First-principles data

Formula  Space group  Case  Functional  Result  lab value
C16H6Cl2N4  P2_1/c  external pressure of 4 GPa  HSE06+D3(BJ)  computed smallest direct gap 2.143 eV; hole mass (harmonic mean over directions) 1.992 m_e  -
SrCaPb4O10  P1  -  WC  computed smallest direct gap 0.508 eV  -
wurtzite cadmium selenide  P6_3mc  shear strain of +4.5% between the [0001] and [11-20] directions  DFT-HSE06  computed smallest direct gap 1.460 eV; hole mass (harmonic mean over directions) 0.311 m_e; energy relative to the unstrained cell 2.568 meV/atom; shear stress 0.629 GPa  unstrained CdSe (P63mc): band gap 1.74 eV (300 K), hole mass 0.6 m_e
GaCdAsSe  R3m  -  M06-SX  computed smallest direct gap 1.093 eV  -
ordered InSe0.5S0.5  P-6m2  ε_biax = +2% in the (0001) plane, all other strains zero  B3LYP  computed smallest direct gap 1.280 eV  -
InScAg2S4  P222_1  -  DFT-HSE06  computed smallest direct gap 2.523 eV  -
AlInNa2Te4  I-4  -  vdW-DF3-opt2  computed smallest direct gap 1.571 eV  -
Mo4ZrHfO16  C2/m  [100] axis strained uniaxially by +3%  DFT-r2SCAN  computed smallest direct gap 3.423 eV  -